Calculations on potassium hexaiodoplatinate(IV) [No. 128] with r2SCAN+rVV10 yield an electron mass (in the ab plane) of 0.77 m_e and an electron mass (along c) of 0.69 m_e.

Calculations on Cs6GaBi3 [P21/m] with r2SCAN+rVV10 yield a nearest neighbours (Ga–Bi) of 2.68 Å, a nearest neighbours (Cs–Bi) of 3.81 Å, a nearest neighbours (Cs–Cs) of 3.82 Å and a nearest neighbours (Cs–Ga) of 3.91 Å.

Calculations on Cs2Cu(SeO4)2 [No. 2] with r2SCAN yield a net magnetic moment of 0.00 μB per atom.

Calculations on NbNiB [No. 12] with r2SCAN yield a resistivity times mean free path along worst axis of 16.9 ×10⁻¹⁶ Ω m².

With r2SCAN, we obtain for ordered BaIn0.5Al0.5 [No. 38] a quadrupole coupling size (Al) of 6.34 MHz and a highest NQR line (Al) of 1.90 MHz.

Calculations on YRh4CuSn2 [No. 166] with r2SCAN yield a mean Bader charge (Y) of 1.64 e, a mean Bader charge (Rh) of -0.73 e, a mean Bader charge (Cu) of 0.21 e and a mean Bader charge (Sn) of 0.54 e.

Calculations on hafnium disilicide [No. 180] with r2SCAN yield a colour CIELAB (L*) of 78, a colour CIELAB (a*) of -3, a colour CIELAB (b*) of 2 and a colour CIELAB (C*) of 4.

Calculations on the 99Ru Mössbauer spectrum of Y3Fe2Ru4 [P-1] with r2SCAN yield a mean isomer shift against Ru metal of 0.12 mm/s.